revPBE predicts that the ordered Sc₀.₅Al₀.₅N (112̄0) surface [P3m1] (thickness t = 10.0 Å) has an ionization energy of 3.89 eV.